{"formula": "Ca-doped monoclinic ZrO2 (P21/c) with Ca on 3.12% of cation sites and charge-compensating vacancies on 1.56% of O sites", "case": "epitaxial constraint: polar phase (111), biaxial strain +1%, orientation of lowest energy for this phase, 1 SQS, Zr31CaO63", "xc": "r2SCAN meta-GGA", "remark": "not checked against measurements", "average low-frequency dielectric constant at constant strain": 21.4, "out-of-plane static dielectric constant (constant strain, long axis ~55° and twofold axis ~55° from the film normal, normal inside the obtuse angle)": 23.0, "direction-averaged optical permittivity": 4.96, "smallest principal value of εr^S (static)": 18.8, "intermediate principal static dielectric constant at constant strain": 22.1, "maximum principal value of the clamped static dielectric tensor (constant strain)": 23.3}
{"formula": "polar orthorhombic (Pca21) HfO2 with Al on 3.12% of the cation sites and Ta on 3.12% of the cation sites", "case": "stress-free, Hf30AlTaO64 SQS supercell, one configuration", "xc": "DFT (PBEsol)", "average low-frequency dielectric constant at constant strain": 22.8, "clamped static relative permittivity along a (long axis)": 20.1, "static dielectric constant along b at fixed strain": 25.2, "low-frequency dielectric constant along [001], the polar axis, at constant strain": 23.1}
{"formula": "P21/c HfO2 with 6.25% of the cations replaced by La and 6.25% by Nb", "case": "epitaxial constraint: polar phase (001), biaxial strain +2%, orientation of lowest energy for this phase, 1 SQS, Hf28La2Nb2O64", "xc": "DFT (PBEsol)", "remark": "not checked against measurements", "average low-frequency dielectric constant at constant strain": 20.6, "static out-of-plane κ at fixed strain, long and twofold axes in the film plane": 23.9, "direction-averaged optical permittivity": 5.06, "smallest principal value of εr^S (static)": 16.7, "intermediate principal static dielectric constant at constant strain": 20.6, "maximum principal value of the clamped static dielectric tensor (constant strain)": 24.4}
{"formula": "perovskite-structured LaLuO3", "case": "(001) film, +2% epitaxial strain, P21/m phase, pseudocubic a ≤ b, monodomain, at constant strain and T = 0 K", "xc": "r2SCAN+rVV10 with PBEsol's Born charges and ε∞", "remark": "not checked against measurements", "mean static relative permittivity": 32.7, "out-of-plane static κ": 25.7, "static dielectric constant along a": 34.1, "static dielectric constant along b": 38.4, "static dielectric constant along c": 25.6}
{"formula": "tetragonal (P42/nmc) Hf0.5Zr0.5O2 co-doped with 9.38 at.% Ga and 9.38 at.% V (cation basis)", "case": "stress-free, Hf13Zr13Ga3V3O64 SQS supercell, one configuration", "xc": "DFT-LDA", "remark": "the same calculation in r2SCAN+rVV10 missed its lab check; the tetragonal cell is distorted, and is tetragonal only on average", "average low-frequency dielectric constant at constant strain": 32.8, "smallest principal value of εr^S (static)": 19.4, "intermediate principal static dielectric constant at constant strain": 33.1, "maximum principal value of the clamped static dielectric tensor (constant strain)": 45.8}
{"formula": "rutile-phase TiO2 containing 1 La and 1 Ta in place of Ti atoms per 16 formula units", "case": "lowest-energy arrangement identified, unstressed, P1, a ≤ b in the ideal rutile setting, single-domain constant-strain response at 0 K", "xc": "DFT-LDA", "remark": "the same calculation in r2SCAN+rVV10 missed its lab check; the rutile cell is partly reconstructed; the rutile cell can't hold a distortion that may lower it; the cell is polar, so this may be a frozen ferroelectric's response; undoped rutile TiO2 comes out much too soft", "mean static relative permittivity": 131, "static dielectric constant along a": 96.8, "static dielectric constant along b": 104, "static dielectric constant along c": 191}
{"formula": "monoclinic (P21/c) ZrO2 with Nd on 12.5% of the cation sites and compensating vacancies on 3.12% of the O sites", "case": "stress-free, one quasi-random Zr28Nd4O62 cell", "xc": "r2SCAN+rVV10", "average low-frequency dielectric constant at constant strain": 20.2, "smallest principal value of εr^S (static)": 17.2, "intermediate principal static dielectric constant at constant strain": 20.9, "maximum principal value of the clamped static dielectric tensor (constant strain)": 22.4}
{"formula": "monoclinic (P21/c) Hf0.5Zr0.5O2 with Mg on 3.12% of the cation sites and compensating vacancies on 1.56% of the O sites", "case": "clamped to the polar phase's (001) plane at +2% biaxial strain, in its own lowest orientation, one quasi-random Zr16Hf15MgO63 cell", "xc": "r2SCAN+rVV10", "remark": "not checked against measurements", "average low-frequency dielectric constant at constant strain": 18.1, "static out-of-plane κ at fixed strain, long and twofold axes in the film plane": 20.4, "direction-averaged optical permittivity": 4.64, "smallest principal value of εr^S (static)": 15.3, "intermediate principal static dielectric constant at constant strain": 18.6, "maximum principal value of the clamped static dielectric tensor (constant strain)": 20.5}
{"formula": "Lu-doped tetragonal (P42/nmc) ZrO2 with Lu on 6.25% of cation sites and compensating vacancies on 1.56% of O sites", "case": "stress-free, Zr30Lu2O63 SQS supercell, one configuration", "xc": "HSE06 hybrid DFT", "remark": "the same calculation in r2SCAN+rVV10 missed its lab check", "average low-frequency dielectric constant at constant strain": 43.4, "smallest principal value of εr^S (static)": 20.5, "intermediate principal static dielectric constant at constant strain": 53.7, "maximum principal value of the clamped static dielectric tensor (constant strain)": 55.9}
{"formula": "Si-doped polar orthorhombic HfO2 (Pca2₁) with Si on 6.25% of cation sites", "case": "(001) film, in-plane biaxial strain -3%, a single quasi-random Hf30Si2O64 configuration", "xc": "DFT-LDA", "remark": "not checked against measurements", "average low-frequency dielectric constant at constant strain": 19.7, "κ along the surface normal of the film (static, fixed strain)": 21.6, "direction-averaged optical permittivity": 5.12, "clamped static relative permittivity along a (long axis)": 17.5, "static dielectric constant along b at fixed strain": 20.0, "low-frequency dielectric constant along [001], the polar axis, at constant strain": 21.6}
{"formula": "monoclinic (P21/c) Hf0.25Zr0.75O2 with Ce on 6.25% of the cation sites", "case": "stress-free, one quasi-random Zr23Hf7Ce2O64 cell", "xc": "DFT-LDA", "average low-frequency dielectric constant at constant strain": 19.8, "smallest principal value of εr^S (static)": 16.4, "intermediate principal static dielectric constant at constant strain": 20.5, "maximum principal value of the clamped static dielectric tensor (constant strain)": 22.6}
{"formula": "monoclinic (P21/c) HfO2 with Al on 12.5% of the cation sites and compensating vacancies on 3.12% of the O sites", "case": "clamped to the polar phase's (111) plane at +2% biaxial strain, in its own lowest orientation, one quasi-random Hf28Al4O62 cell", "xc": "r2SCAN meta-GGA", "remark": "not checked against measurements; the monoclinic phase is strongly distorted", "average low-frequency dielectric constant at constant strain": 22.4, "low-frequency clamped dielectric constant normal to the film, long axis at about 55° and twofold axis at about 55° to the normal, normal within its acute angle": 18.3, "direction-averaged optical permittivity": 4.29, "smallest principal value of εr^S (static)": 16.5, "intermediate principal static dielectric constant at constant strain": 22.0, "maximum principal value of the clamped static dielectric tensor (constant strain)": 28.7}
{"formula": "tetragonal (P42/nmc) Hf0.5Zr0.5O2 with Gd on 12.5% of the cation sites and compensating vacancies on 3.12% of the O sites", "case": "clamped to the polar phase's (111) plane at -2% biaxial strain, in its own lowest orientation, one quasi-random Hf14Zr14Gd4O62 cell", "xc": "r2SCAN+rVV10", "remark": "this method missed its lab check; the tetragonal cell is distorted, and is tetragonal only on average; nearer to cubic than to tetragonal", "average low-frequency dielectric constant at constant strain": 27.6, "static ε^S33 in the film frame, fourfold axis at ~55° to the film normal": 30.5, "smallest principal value of εr^S (static)": 24.6, "intermediate principal static dielectric constant at constant strain": 26.9, "maximum principal value of the clamped static dielectric tensor (constant strain)": 31.3}
{"formula": "polar orthorhombic (Pca21) ZrO2 with Si on 6.25% of the cation sites and uncompensated vacancies on 1.56% of the O sites", "case": "stress-free, one quasi-random Zr30Si2O63 cell", "xc": "DFT (PBEsol)", "remark": "not checked against measurements", "average low-frequency dielectric constant at constant strain": 26.3, "direction-averaged optical permittivity": 5.70, "clamped static relative permittivity along a (long axis)": 21.0, "static dielectric constant along b at fixed strain": 28.7, "low-frequency dielectric constant along [001], the polar axis, at constant strain": 29.2}
{"formula": "perovskite SrTiO3 with 1 Na for Sr and 1 F for O in 8 formula units", "case": "lowest arrangement found, stress-free, space group Cm, pseudocubic axes a ≤ b ≤ c, single domain at 0 K and fixed strain", "xc": "r2SCAN+rVV10 with PBEsol's Born charges and ε∞", "remark": "this method missed its lab check; functionals disagree over twofold along one direction; the cell is polar, so this may be a frozen ferroelectric's response; omits the quantum motion that keeps real SrTiO3 non-polar", "mean static relative permittivity": 148, "static dielectric constant along a": 136, "static dielectric constant along b": 136, "static dielectric constant along c": 171}
{"formula": "4-formula-unit perovskite SrTiO3 cell containing 1 Sc in place of Ti and 1 H on interstitial sites", "case": "most favorable arrangement found, cell and ions relaxed, space group P1, pseudo-cubic axes with a ≤ b ≤ c, monodomain fixed-strain response at 0 K", "xc": "r2SCAN+rVV10 with PBEsol's Born charges and ε∞", "remark": "this method missed its lab check; functionals disagree over twofold along one direction; the cell is polar, so this may be a frozen ferroelectric's response; omits the quantum motion that keeps real SrTiO3 non-polar", "mean static relative permittivity": 113, "static dielectric constant along a": 61.5, "static dielectric constant along b": 245, "static dielectric constant along c": 33.9}